Simulation summary

Compound & Space group & Functional & Result \\
\hline
CdMgSTe & I-4m2 & r²SCAN-L & calculated band gap 0.00 eV \\
GeP2 & Pa-3 & TM & formation energy 0.03 eV per atom \\